Calculated properties

CsCo20As6 in Cmmm was studied in r2SCAN (remark: the magnetic order is undecided), where its largest atomic moment equals 2.00 μB, its magnetisation equals 0.85 T, its size of the spin polarisation at Fermi level equals 35 % and its lead of parallel spins over the best other order equals 0.0 meV per magnetic atom.
Within r2SCAN, the (11-1) surface of Sr3MoO6 in P1 (on: anion) is found to have an adsorption energy of H on an anion of -1.37 eV.